First-principles data

We ran hybrid DFT (HSE06) on Rb2MgU2S6 (C2/m) and found that its calculated smallest direct gap is 2.31 eV.